First-principles data

DFT-r2SCAN gives tetragonal Pd₂TaIn (P4/mmm) an imaginary part of the interband dielectric function at 3 eV of 13 and an imaginary part of the interband dielectric function at 5 eV of 11.
DFT-r2SCAN predicts that hexagonal tricopper silicide (Cu₃Si) (P6₃/mmc) has an imaginary part of the interband dielectric function at 3 eV of 21 and an imaginary part of the interband dielectric function at 5 eV of 5.6.